First-principles data

coincidence interface of W(110) with N-terminated TiN(111), 14:13 supercell match, relative rotation 0.8°, with the strain (0.8% and -2.2%) applied to TiN by DFT (PBEsol) (remark: not checked against measurements; an idealized interface) → energy per unit area to cleave the W just behind its interfacial layer 6.71 J/m^2
the coincidence interface of W(110) with Al-terminated α-Al2O3(0001), matched at 11:4 surface cells, rotated by 7.1°, Al2O3 strained by 3% and -3.4% by DFT (r2SCAN) (remark: not checked against measurements; an idealized interface; the partner is strained, as a thick film wouldn't be) → energy per unit area to cleave the W just behind its interfacial layer 6.90 J/m^2